Simulation summary

1. CaLaNi10H (Cmmm): DFT (r2SCAN) formation energy per atom -0.15 eV per atom
2. aluminum vanadate (AlVO₄) (I4₁md): r2SCAN+rVV10 formation energy per atom -2.83 eV per atom
3. titanium monosulfide (TiS) (P-6m2): derived from r2SCAN and from the RPA on formation and cohesion (on PBE's orbitals) RPA correction to the formation energy 0.04 eV per atom
4. lead palladium oxide (PbPdO₂) (Imma): r2SCAN+rVV10 theoretical density 9.61 g/cm3, formation energy ΔEcp relative to the most competing phases -21 meV per atom, cohesive energy (E_coh) 4.28 eV per atom, density of states at the Fermi level 0.02 per eV per atom
5. distrontium germanide (Sr₂Ge) (Fm-3m): DFT-PBE total magnetic moment per atom 0.00 μB/atom
6. lithium fluorosulfonate (LiSO₃F) (P1): DFT (r2SCAN) theoretical density 1.76 g/cm3, formation energy ΔEcp relative to the most competing phases 33 meV per atom, cohesive energy (E_coh) 4.21 eV per atom
7. Co₃GeO₆ (R3): DFT (r2SCAN) largest local moment 2.73 μ_B, spontaneous magnetization 0.00 T, energy of the lowest non-ferromagnetic order relative to the ferromagnetic state -8 meV per magnetic atom
8. H₄IrP₃Si (Cm): DFT (r2SCAN) theoretical density 4.85 g/cm3, cohesive energy (E_coh) 3.77 eV per atom
9. Cl₃CuOTc (Pmmn): r2SCAN+rVV10 (remark: the magnetic order is undecided) total magnetic moment per atom 0.00 μB/atom
10. MnF4 (I41md): DFT-PBE calculated energy gap 1.47 eV
11. Cu3Mg2O6 (P1): DFT (r2SCAN) total magnetic moment per atom 0.00 μB/atom
12. rock-salt CaS (Fm-3m): DFT (r2SCAN) formation energy per atom -2.46 eV per atom [experiment: formation enthalpy = -113.8 kcal/mol (298 K)]
13. Au₄BiCa (F-43m): DFT (r2SCAN) B0 101 GPa
14. Bi₂Hg₂Te₃ (P-3m1): hybrid DFT (HSE06) calculated energy gap 0.00 eV
15. BaWF6 (C2/m): r2SCAN+U (remark: the magnetic order is undecided) largest local moment 0.92 μ_B, spontaneous magnetization 0.19 T, energy of the lowest non-ferromagnetic order relative to the ferromagnetic state 0.0 meV per magnetic atom
16. H₃N₇O₂Si₇ (P1): DFT (r2SCAN) high-frequency dielectric constant ε∞ (r2SCAN) 2.97